{"formula": "bare monoclinic HfO2(-111)", "case": "reaction Hf(OiPr)3* + iPrOH(g) → Hf(OiPr)4* + H* (on O) at a top Hf atom (originally bonded to 6 O), 1.31 nm² cell", "xc": "rev-vdW-DF2//r2SCAN+rVV10", "remark": "not checked against measurements; a state may be metastable; crowded by its periodic images; the last uptake includes an O atom's return to its site", "reaction energy of the ligand uptake step [eV]": -1.06}
{"formula": "In₂O₃(111) (bixbyite, Ia-3, fluorinated surface, 3.4 F/nm²)", "case": "reaction In(OCH3)2* + F* + CH3OH(g) → In(OCH3)3* + HF(g) at a top In atom (originally bonded to 3 O and 3 F), 1.78 nm² cell", "xc": "HSE06-D3(BJ)//r2SCAN+rVV10", "remark": "not checked against measurements", "reaction energy of the ligand uptake step [eV]": 0.12}
{"formula": "fluorinated (0001)-oriented alpha-phase Al₂O₃, fluorine areal density 15.3×10¹⁴ cm⁻²", "case": "reaction Al(acnac)* + F* + Hacnac(g) → Al(acnac)2* + HF(g) (acnac = 4-iminopent-2-en-2-olate) at a top Al atom (originally bonded to 3 O and 3 F), 1.37 nm² cell", "xc": "r2SCAN+rVV10", "remark": "not checked against measurements; a state may be metastable; crowded by its periodic images", "reaction energy of the ligand uptake step [eV]": 0.04}
{"formula": "five-coordinate site of α-AlF₃(011̄2)", "case": "reaction Al* + F* + HI(g) → AlI* + HF(g) at a top Al atom (originally bonded to 5 F), 1.92 nm² cell", "xc": "HSE06-D3(BJ)//r2SCAN+rVV10", "remark": "not checked against measurements; a state may be metastable", "reaction energy of the ligand uptake step [eV]": 0.95}
{"formula": "pristine wurtzite ZnO(101̄0)", "case": "reaction ZnCl2(CH3CN)* + CH3CN(g) → ZnCl2(CH3CN)2* at a top Zn atom (originally bonded to 3 O), 1.34 nm² cell", "xc": "rev-vdW-DF2//r2SCAN+rVV10", "remark": "not checked against measurements; a state may be metastable", "reaction energy of the ligand uptake step [eV]": -0.41}
{"formula": "HfF4(100)", "case": "reaction Hf* + F* + SiH4(g) → HfH* + SiH3F(g) at a top Hf atom (originally bonded to 6 F), 1.52 nm² cell", "xc": "RPBE//r2SCAN+rVV10", "remark": "not checked against measurements", "reaction energy of the ligand uptake step [eV]": 0.97}
{"formula": "β-ZrF₄ (100) surface", "case": "reaction Zr(CH3)* + F* + CH4(g) → Zr(CH3)2* + HF(g) at a top Zr atom (originally bonded to 6 F), 1.54 nm² cell", "xc": "RPBE//r2SCAN+rVV10", "remark": "not checked against measurements", "reaction energy of the ligand uptake step [eV]": 2.66}
{"formula": "LaF₃ (0001)", "case": "reaction La* + pyridine(g) → La(py)* (py = pyridine) at a top La atom (originally bonded to 9 F), 1.33 nm² cell", "xc": "HSE06-D3(BJ)//r2SCAN+rVV10", "remark": "not checked against measurements", "reaction energy of the ligand uptake step [eV]": -0.98}
{"formula": "F-terminated β-Ga₂O₃(010) (11.6 F/nm²)", "case": "reaction Ga(CH3)* + F* + Al(CH3)3(g) → Ga(CH3)2* + AlF(CH3)2(g) at a top Ga atom (originally bonded to 3 F and 2 O), 1.37 nm² cell", "xc": "ωB97M-V//r2SCAN+rVV10", "remark": "not checked against measurements; a state may be metastable; the surface is metastable, as it has a lower form", "reaction energy of the ligand uptake step [eV]": 0.09}
{"formula": "β-ZrF₄ (100) surface", "case": "reaction Zr* + F* + SiH4(g) → ZrH* + SiH3F(g) at a top Zr atom (originally bonded to 6 F), 1.54 nm² cell", "xc": "ωB97M-V//r2SCAN+rVV10", "remark": "not checked against measurements", "reaction energy of the ligand uptake step [eV]": 1.20}
{"formula": "GaF3(01-12) at its sixfold site", "case": "reaction GaCl* + F* + SiCl4(g) → GaCl2* + SiFCl3(g) at a top Ga atom (originally bonded to 6 F), 2.01 nm² cell", "xc": "RPBE//r2SCAN+rVV10", "remark": "not checked against measurements; a state may be metastable", "reaction energy of the ligand uptake step [eV]": 0.04}
{"formula": "ZnF₂ (110)", "case": "reaction Zn* + F* + Al(CH3)3(g) → Zn(CH3)* + AlF(CH3)2(g) at a top Zn atom (originally bonded to 5 F), 1.65 nm² cell", "xc": "r2SCAN+rVV10", "remark": "not checked against measurements", "reaction energy of the ligand uptake step [eV]": 0.03}
{"formula": "fluorinated monoclinic HfO₂(1̄11) surface at a F coverage of 18.3 nm⁻²", "case": "reaction HfCl3* + F* + SiCl4(g) → HfCl4* + SiFCl3(g) at a top Hf atom (originally bonded to already come out onto the surface, 6.3 Å from its site, and has 6 F), in a rebuilt form of the surface, 1.31 nm² cell", "xc": "r2SCAN+rVV10", "remark": "not checked against measurements; a state may be metastable; includes a rearrangement of the surface; the surface has many rebuilt forms, and lower ones may exist; the surface is metastable, as it has a lower form", "reaction energy of the ligand uptake step [eV]": -0.07}
{"formula": "MgCl₂ (101̄4)", "case": "reaction Mg(py)* + pyridine(g) → Mg(py)2* (py = pyridine) at a top Mg atom (originally bonded to 5 Cl), 1.56 nm² cell", "xc": "RPBE//r2SCAN+rVV10", "remark": "not checked against measurements; a state may be metastable", "reaction energy of the ligand uptake step [eV]": 0.42}